Within r²SCAN+SOC + Boltzmann transport with a constant relaxation time, Li₂PtGa (space group F4̄3m) (cell and coordinates from the r²SCAN meta-GGA) (remark: the same calculation in r2SCAN missed its lab check on Hall coefficients for a constant mean free path; the mean Hall coefficient's sign depends on the scattering that is assumed) is found to have an ordinary weak-field Hall coefficient at 295 K (negative if electron-like) of 0.619 ×10⁻¹⁰ m³/C. ZrNiAl (space group P6̄2m) (cell and coordinates from the r²SCAN meta-GGA) was studied in HSE06 + Boltzmann transport with a constant mean free path (remark: the same calculation in r2SCAN missed its lab check; so anisotropic that a polycrystal's value can lie far from the mean), where its ordinary weak-field Hall coefficient at 295 K (negative if electron-like) (field along a) equals -2.48 ×10⁻¹⁰ m³/C, its ordinary weak-field Hall coefficient at 295 K (negative if electron-like) (field along c) equals 68.5 ×10⁻¹⁰ m³/C and its ordinary weak-field Hall coefficient at 295 K (negative if electron-like) (averaged over directions) equals 21.2 ×10⁻¹⁰ m³/C. LuPtP (space group P6̄m2) (cell and coordinates from the r²SCAN meta-GGA) was studied in LAK + Boltzmann transport with a constant mean free path (remark: the same calculation in r2SCAN missed its lab check; the lattice has imaginary phonons at 295 K in one or more functionals; a component's sign depends on the scattering that is assumed), where its ordinary weak-field Hall coefficient at 295 K (negative if electron-like) (field along a) equals -0.480 ×10⁻¹⁰ m³/C, its ordinary weak-field Hall coefficient at 295 K (negative if electron-like) (field along c) equals 10.9 ×10⁻¹⁰ m³/C and its ordinary weak-field Hall coefficient at 295 K (negative if electron-like) (averaged over directions) equals 3.31 ×10⁻¹⁰ m³/C. Within r²SCAN + Boltzmann transport with a constant mean free path, BaSb₂ (space group P2₁/m) (crystal structure from r2SCAN, cell edges b, a, c in order of increasing length) (remark: this method missed its lab check; without dispersion, so weakly bound layers or chains may lie too far apart; its Fermi surface is small, so slight doping could change this greatly) is found to have an ordinary weak-field Hall coefficient at 295 K (negative if electron-like) (averaged over directions) of -194 ×10⁻¹⁰ m³/C. Within LAK + Boltzmann transport with a constant relaxation time, antifluorite dirhodium phosphide (cell and coordinates from the r²SCAN meta-GGA) (remark: the same calculation in r2SCAN missed its lab check on Hall coefficients for a constant mean free path) is found to have an ordinary weak-field Hall coefficient at 295 K (negative if electron-like) of 1.89 ×10⁻¹⁰ m³/C. Within LAK + Boltzmann transport with a constant relaxation time, LaOs4Sb12 (space group Im-3) (r2SCAN structure) (remark: the same calculation in r2SCAN missed its lab check on Hall coefficients for a constant mean free path) is found to have an ordinary weak-field Hall coefficient at 295 K (negative if electron-like) of 27.4 ×10⁻¹⁰ m³/C. CaPb (space group P4/mmm) (r2SCAN structure) was studied in r²SCAN+SOC + Boltzmann transport with a constant mean free path (remark: the same calculation in r2SCAN missed its lab check; the lattice has imaginary phonons at 295 K in one or more functionals; the mean Hall coefficient's sign depends on the scattering that is assumed; so anisotropic that a polycrystal's value can lie far from the mean), where its ordinary weak-field Hall coefficient at 295 K (negative if electron-like) (field along a) equals -4.20 ×10⁻¹⁰ m³/C, its ordinary weak-field Hall coefficient at 295 K (negative if electron-like) (field along c) equals -1.39 ×10⁻¹⁰ m³/C and its ordinary weak-field Hall coefficient at 295 K (negative if electron-like) (averaged over directions) equals -3.27 ×10⁻¹⁰ m³/C. Within LAK + Boltzmann transport with a constant mean free path, Sr₂Pd₂Al (space group Fdd2) (r2SCAN-optimized geometry with lattice parameters c < a < b) (remark: the same calculation in r2SCAN missed its lab check; the mean Hall coefficient's sign depends on the scattering that is assumed) is found to have an ordinary weak-field Hall coefficient at 295 K (negative if electron-like) (field along a) of -1.95 ×10⁻¹⁰ m³/C, an ordinary weak-field Hall coefficient at 295 K (negative if electron-like) (field along b) of 3.56 ×10⁻¹⁰ m³/C, an ordinary weak-field Hall coefficient at 295 K (negative if electron-like) (field along c) of 1.15 ×10⁻¹⁰ m³/C and an ordinary weak-field Hall coefficient at 295 K (negative if electron-like) (averaged over directions) of 0.924 ×10⁻¹⁰ m³/C. NbRhP (space group Pnma) (crystal structure from r2SCAN, cell edges b, a, c in order of increasing length) was studied in r²SCAN+SOC + Boltzmann transport with a constant mean free path (remark: the same calculation in r2SCAN missed its lab check; a component's sign depends on the scattering that is assumed), where its ordinary weak-field Hall coefficient at 295 K (negative if electron-like) (field along a) equals 0.272 ×10⁻¹⁰ m³/C, its ordinary weak-field Hall coefficient at 295 K (negative if electron-like) (field along b) equals -5.72 ×10⁻¹⁰ m³/C, its ordinary weak-field Hall coefficient at 295 K (negative if electron-like) (field along c) equals -2.80 ×10⁻¹⁰ m³/C and its ordinary weak-field Hall coefficient at 295 K (negative if electron-like) (averaged over directions) equals -2.75 ×10⁻¹⁰ m³/C. Within r²SCAN + Boltzmann transport with a constant relaxation time, L11 PtCu (space group R3̄m) (cell and coordinates from the r²SCAN meta-GGA) (remark: this method missed its lab check on Hall coefficients for a constant mean free path; the mean Hall coefficient's sign depends on the scattering that is assumed; so anisotropic that a polycrystal's value can lie far from the mean) is found to have an ordinary weak-field Hall coefficient at 295 K (negative if electron-like) (field along a) of -0.019 ×10⁻¹⁰ m³/C, an ordinary weak-field Hall coefficient at 295 K (negative if electron-like) (field along c) of 1.32 ×10⁻¹⁰ m³/C and an ordinary weak-field Hall coefficient at 295 K (negative if electron-like) (averaged over directions) of 0.429 ×10⁻¹⁰ m³/C. full-Heusler Ni₂HfSn was studied in r²SCAN + Boltzmann transport with electron-phonon scattering (remark: this method missed its lab check on Hall coefficients for a constant mean free path), where its ordinary weak-field Hall coefficient at 295 K (negative if electron-like) equals 3.20 ×10⁻¹⁰ m³/C and its phonon-limited Hall mobility at 295 K equals 8.6 cm²/(V s). Within r²SCAN + Boltzmann transport with a constant relaxation time, SrAl₂Si₂ (space group P3̄m1) (cell and coordinates from the r²SCAN meta-GGA) (remark: this method missed its lab check on Hall coefficients for a constant mean free path; the mean Hall coefficient's sign depends on the scattering that is assumed; so anisotropic that a polycrystal's value can lie far from the mean) is found to have an ordinary weak-field Hall coefficient at 295 K (negative if electron-like) (field along a) of -6.90 ×10⁻¹⁰ m³/C, an ordinary weak-field Hall coefficient at 295 K (negative if electron-like) (field along c) of 14.3 ×10⁻¹⁰ m³/C and an ordinary weak-field Hall coefficient at 295 K (negative if electron-like) (averaged over directions) of 0.186 ×10⁻¹⁰ m³/C.